Computed values

| Formula | Theory | Remark | 0 K thermochemical threshold energy [eV] |
|---|---|---|---|
| the gas-phase ion-pair formation e⁻ + AuBr3 → AuBr2⁺ (rearranged) + Br⁻ + e⁻ | ωB97M-V//ωB97X-D3(BJ) | not checked against measurements; a ground state's spin is unsure | 7.51 |